First-principles data

bare (111) face of copper, tetrakis(dimethylamido)hafnium adsorbed on a full inhibitor layer of butyl(dimethylamino)dimethylsilane (bound by SiMe2(nBu)(NMe2) → SiC8H20N* + ½ H2; 1.3 per nm²), A = 1.48 nm² per cell; optB88-vdW//r²SCAN+rVV10 (remark: not checked against measurements); ΔE_ads for the molecularly adsorbed state (negative = stable): -1.09 eV